Al₆AsN₅ (space group P31m, No. 157) | DFT (LDA) (remark: doubtful: it includes the strain energy of another functional's geometry) | formation energy referenced to the P63mc phases of AlN and AlAs 163.2 meV/atom